Computed values

The etch step (*CH2)Si(CH3)3 + HF(g) + NH3(g) → *CH3 + NH3(g) + SiF(CH3)3(g) (HF breaking the last Si-C back bond, with NH3 as the proton's relay) on α-cristobalite SiO2(101) slab terminated by 4.9 single Si–OH groups per nm² of surface (1.63 nm² cell) was studied in r²SCAN+rVV10, where its change in outward dipole moment per cell after the reaction step and removal of any gaseous product, relative to the surface before the step equals -0.01 e Å.